Calculated properties

We ran PW91 on a sheet of Ti2Sn2S4Te3Se (remark: doubtful: it includes the strain energy of another functional's geometry) and found that its alloy formation energy referenced to the corresponding TiSnS2Se2 and TiSnS2Te2 sheets is -0.467 meV per atom.